Within rev-vdW-DF2 on r²SCAN+rVV10 geometries, one HF molecule in SiO2 in non-crystalline form (at one cell's bottleneck, in a ring of 8 Si and 8 O atoms, centred 2.17 Å from the nearest atom of the undisturbed glass, closest contact H to O 1.58 Å) (remark: not checked against measurements; a learned potential made the glass) is found to have a barrier to permeation (highest point of the easiest path through the glass, relative to the free gas) of 0.09 eV and a barrier to diffusion (highest point of the easiest path through the glass, relative to the lowest site) of 0.45 eV.